Computed values

## PbSnCTe in R3m, +3% uniaxial strain along [11-20], other dimensions held
rev-vdW-DF2 results
density of states within about 0.2 eV of the Fermi level: 0.352 states/eV per atom
uniaxial stress, positive in tension: 3.063 GPa

## MgSnSi2O7 in C2
LDA results
calculated band gap: 3.22 eV

## rhombohedral nickel trialuminide in R-3m, +1.5% [0001] uniaxial strain
r2SCAN results
volume: 14.1 Å³ per atom

## silver subfluoride (Ag2F) in P-3m1
PBE results
bulk modulus: 80 GPa

## hexagonal ordered AgIn0.5Ga0.5O2 in P-6m2
PBE results
formation energy: -1.08 eV per atom

## cubic Laves phase SrIr2
PBEsol results
density of states within about 0.2 eV of the Fermi level: 1.017 states/eV per atom

## AlGaHfMoO8 in Cm, +2.4% biaxial strain in the (010) plane
PBEsol results
electron effective mass: 2.15 electron masses

## scheelite-type SrMoO4 in I41/a
HSEsol results
calculated smallest direct gap: 5.142 eV